## In₄O₃Te₃ (P1, No. 1), neutral O vacancy (V_O) (site 3 of 3), cell size N_atoms = 30
r2SCAN results
remark: doubtful: the cell's symmetry or starting geometry may have kept it from a lower structure
average outward breathing displacement of the defect's nearest neighbours: 0.233 Å
greatest distance moved by any host atom: 0.779 Å

## Ge₃SiO₈ (Cmmm, No. 65), neutral Si-on-Ge antisite (Si_Ge) (site 1 of 2), cell size N_atoms = 24
PBE results
average outward breathing displacement of the defect's nearest neighbours: -0.068 Å
greatest distance moved by any host atom: 0.089 Å

## antiperovskite MgCNi₃, neutral Mg vacancy (V_Mg), cell size N_atoms = 35
PBE results
average outward breathing displacement of the defect's nearest neighbours: -0.067 Å
greatest distance moved by any host atom: 0.074 Å

## Mo₄SSe₇ (P3m1, No. 156), neutral Mo vacancy (V_Mo) (site 1 of 4), cell size N_atoms = 36
PBE+D3(BJ) results
average outward breathing displacement of the defect's nearest neighbours: 0.031 Å
greatest distance moved by any host atom: 0.178 Å